Calculated properties

Ca2Au4AgGa3 (P-4m2), Al substituting for Ga (8-fold site), 16.7% Al by r²SCAN (remark: doubtful: differences from other cells or methods may come from unequal k-meshes, smearings or other settings) → a-axis length 4.337 Å, lattice constant c 11.00 Å, mean dopant–neighbour distance over the 8 closest atoms 2.866 Å, ΔV<sub>atom</sub>/V<sub>atom</sub> 0.030 %
HfW3Mo4N8 (Pm) by r²SCAN → a-axis length 5.033 Å, b-axis length 2.873 Å, lattice constant c 11.39 Å